When NbWCr2N2 (P4/nmm) (-0.75% biaxial strain in the (100) plane) is calculated with MACE-MPA-0 (machine-learned potential), the elastic strain energy is 1.584 meV atom⁻¹ and the ⟨σ_∥⟩ (tension positive) is -3.141 GPa. We ran PBE+U on Ca3InCoO6 (R-3c) and found that its largest on-site spin moment is 0.000 Bohr magnetons. When PtCo3Si4 (R3, No. 146) is calculated with GFN1-xTB (tight binding), the Hill shear modulus is 49.86 GPa, the Young's modulus E in the Hill approximation is 134.3 GPa, the C11 is 221.9 GPa, the C12 is 124.0 GPa, the C13 is 110.4 GPa and the C33 is 186.5 GPa. When ZrTaGe2 (Immm, No. 71) is calculated with GGA-PBE, the electronic density of states near the Fermi level (within about 0.2 eV) is 0.457 states/eV per atom and the mean Fermi speed is 5.923 10⁵ m/s. When RuCo2IrSi8 (Pmmm, No. 47) is calculated with r2SCAN+rVV10, the cell volume per atom is 13.6 Å³/atom. We ran r²SCAN on Ga2Al3As5 (R3m) and found that its cell volume per atom is 22.8 Å³/atom. When Y3O4Cl (P4/mmm, No. 123) is calculated with GGA-PBEsol, the E_form is -3.35 eV per atom. When a sheet of Hf2ZrS6 (+2% biaxial strain in its plane) is calculated with rev-vdW-DF2, the conduction band minimum below the vacuum level is 5.30 eV.